Simulation summary

With r²SCAN on HSE06 geometries, we obtain for a defect pair of substitutional Y on the Al site and substitutional Y on the Al site in w-AlN (charge -1, spin 1/2, about Cs symmetry, nucleus: Al with 4 N at 1.86 to 1.94 Å, 3.08 Å from the atom with the most spin) (remark: the isotropic part lacks core polarization) a ²⁷Al isotropic hyperfine coupling constant of 35.9 MHz and a ²⁷Al dipolar hyperfine coupling b (A∥ = a_iso + 2b) of 9.01 MHz.